Simulation summary

formula	system	method	remark	adsorption energy (negative if bound) [eV]
octafluorocyclobutane adsorbed on Si(111), with one Cl on each top Si atom	coverage 0.87 per nm², intact	rev-vdW-DF2//r2SCAN+rVV10	not checked against measurements	-0.21